DFT results

We ran optB88-vdW//rev-vdW-DF2 on adsorbed SiCl3N(C(CH3)(NCH3))(CH3) on the Ni/Si-terminated (111) surface of NiSi (remark: the same calculation in rev-vdW-DF2 missed its lab check on binding energies; a lower, chelated state may have been missed) and found that its ΔG_ads (harmonic approximation, 200 °C, 10 Pa) is 0.26 eV, its ΔG_ads (harmonic approximation, 300 °C, 10 Pa) is 0.60 eV and its ΔG_ads (harmonic approximation, 400 °C, 10 Pa) is 0.93 eV.
We ran rev-vdW-DF2 on CO adsorbed on the Rh (111) facet (remark: this method missed its lab check on binding energies) and found that its ΔG_ads (harmonic approximation, 200 °C, 10 Pa) is -0.92 eV, its ΔG_ads (harmonic approximation, 300 °C, 10 Pa) is -0.69 eV and its ΔG_ads (harmonic approximation, 400 °C, 10 Pa) is -0.45 eV.
When cyclo[CH(SiCl3)CHCHCHCH] adsorbed on Si-terminated C54-TiSi2(111) is calculated with optB88-vdW//rev-vdW-DF2 (remark: the same calculation in rev-vdW-DF2 missed its lab check on binding energies), the ΔG_ads (harmonic approximation, 200 °C, 10 Pa) is 0.58 eV, the ΔG_ads (harmonic approximation, 300 °C, 10 Pa) is 0.88 eV and the ΔG_ads (harmonic approximation, 400 °C, 10 Pa) is 1.18 eV.
We ran optB88-vdW//rev-vdW-DF2 on Al(CH3)2Br adsorbed on an aluminum-terminated γ-TiAl(110) slab (remark: the same calculation in rev-vdW-DF2 missed its lab check on binding energies) and found that its ΔG_ads (harmonic approximation, 200 °C, 10 Pa) is 0.05 eV, its ΔG_ads (harmonic approximation, 300 °C, 10 Pa) is 0.33 eV and its ΔG_ads (harmonic approximation, 400 °C, 10 Pa) is 0.61 eV.
When MoO2I adsorbed on Si-terminated hexagonal MoSi2(10-11) is calculated with r²SCAN+rVV10//rev-vdW-DF2 (remark: the same calculation in rev-vdW-DF2 missed its lab check on binding energies), the ΔG_ads (harmonic approximation, 200 °C, 10 Pa) is -3.72 eV, the ΔG_ads (harmonic approximation, 300 °C, 10 Pa) is -3.41 eV and the ΔG_ads (harmonic approximation, 400 °C, 10 Pa) is -3.11 eV.
We ran r²SCAN+rVV10//rev-vdW-DF2 on SiH2(CH3)2 adsorbed on Ni(111) (remark: the same calculation in rev-vdW-DF2 missed its lab check on binding energies; some starts fell apart, so it may be short-lived) and found that its ΔG_ads (harmonic approximation, 200 °C, 10 Pa) is 0.69 eV, its ΔG_ads (harmonic approximation, 300 °C, 10 Pa) is 0.90 eV and its ΔG_ads (harmonic approximation, 400 °C, 10 Pa) is 1.11 eV.
We ran optB88-vdW//rev-vdW-DF2 on SiF4 adsorbed on the Si-terminated (112) surface of tetragonal WSi2 (remark: the same calculation in rev-vdW-DF2 missed its lab check on binding energies) and found that its ΔG_ads (harmonic approximation, 200 °C, 10 Pa) is 0.79 eV, its ΔG_ads (harmonic approximation, 300 °C, 10 Pa) is 1.00 eV and its ΔG_ads (harmonic approximation, 400 °C, 10 Pa) is 1.20 eV.
When cyclo[CH2CH2CH2CHCH] adsorbed on W(110) is calculated with RPBE//rev-vdW-DF2 (remark: the same calculation in rev-vdW-DF2 missed its lab check on binding energies), the ΔG_ads (harmonic approximation, 200 °C, 10 Pa) is 0.61 eV, the ΔG_ads (harmonic approximation, 300 °C, 10 Pa) is 0.89 eV and the ΔG_ads (harmonic approximation, 400 °C, 10 Pa) is 1.17 eV.
When SiH3OC(CH3)(CHC(CH3)(O)) on the (211) surface of iridium is calculated with rev-vdW-DF2 (remark: this method missed its lab check on binding energies; a lower, chelated state may have been missed; some starts fell apart, so it may be short-lived), the ΔG_ads (harmonic approximation, 200 °C, 10 Pa) is -1.35 eV, the ΔG_ads (harmonic approximation, 300 °C, 10 Pa) is -1.04 eV and the ΔG_ads (harmonic approximation, 400 °C, 10 Pa) is -0.74 eV.
We ran RPBE//rev-vdW-DF2 on AlH(CH3)I adsorbed on Al-terminated Al3Ti(110) (remark: the same calculation in rev-vdW-DF2 missed its lab check on binding energies) and found that its ΔG_ads (harmonic approximation, 200 °C, 10 Pa) is 0.14 eV, its ΔG_ads (harmonic approximation, 300 °C, 10 Pa) is 0.41 eV and its ΔG_ads (harmonic approximation, 400 °C, 10 Pa) is 0.67 eV.
When AlHF2 adsorbed on the Mo (110) facet is calculated with r²SCAN+rVV10//rev-vdW-DF2 (remark: the same calculation in rev-vdW-DF2 missed its lab check on binding energies; a bond is so stretched that an adsorbate may be little more than its pieces), the ΔG_ads (harmonic approximation, 200 °C, 10 Pa) is -1.58 eV, the ΔG_ads (harmonic approximation, 300 °C, 10 Pa) is -1.33 eV and the ΔG_ads (harmonic approximation, 400 °C, 10 Pa) is -1.09 eV.
We ran r²SCAN+rVV10//rev-vdW-DF2 on Ir(CH2CHCH2)3 adsorbed on Al/Ir-terminated IrAl(110) (remark: the same calculation in rev-vdW-DF2 missed its lab check on binding energies) and found that its ΔG_ads (harmonic approximation, 200 °C, 10 Pa) is 0.43 eV, its ΔG_ads (harmonic approximation, 300 °C, 10 Pa) is 0.72 eV and its ΔG_ads (harmonic approximation, 400 °C, 10 Pa) is 1.01 eV.
When iPr-dad adsorbed on Al/Ni-terminated NiAl(110) (iPr-dad: 1,4-diisopropyl-1,4-diazabutadiene) is calculated with rev-vdW-DF2 (remark: this method missed its lab check on binding energies), the ΔG_ads (harmonic approximation, 200 °C, 10 Pa) is -0.63 eV, the ΔG_ads (harmonic approximation, 300 °C, 10 Pa) is -0.32 eV and the ΔG_ads (harmonic approximation, 400 °C, 10 Pa) is -0.01 eV.
We ran rev-vdW-DF2 on RhI3 adsorbate on Si-terminated RhSi(011) with the MnP structure (lattice axes b < a < c) (remark: this method missed its lab check on binding energies) and found that its ΔG_ads (harmonic approximation, 200 °C, 10 Pa) is -3.69 eV, its ΔG_ads (harmonic approximation, 300 °C, 10 Pa) is -3.40 eV and its ΔG_ads (harmonic approximation, 400 °C, 10 Pa) is -3.11 eV.
When adsorbed Ni(PF3)4 on the Ni-terminated (100) surface of δ-Ni2Si (axis convention b < a < c) is calculated with optB88-vdW//rev-vdW-DF2 (remark: the same calculation in rev-vdW-DF2 missed its lab check on binding energies; some starts fell apart, so it may be short-lived), the ΔG_ads (harmonic approximation, 200 °C, 10 Pa) is 0.60 eV, the ΔG_ads (harmonic approximation, 300 °C, 10 Pa) is 0.88 eV and the ΔG_ads (harmonic approximation, 400 °C, 10 Pa) is 1.15 eV.
We ran rev-vdW-DF2 on O2 on Si-terminated Mo5Si3(110) (remark: this method missed its lab check on binding energies; some starts fell apart, so it may be short-lived) and found that its ΔG_ads (harmonic approximation, 200 °C, 10 Pa) is -1.58 eV, its ΔG_ads (harmonic approximation, 300 °C, 10 Pa) is -1.33 eV and its ΔG_ads (harmonic approximation, 400 °C, 10 Pa) is -1.09 eV.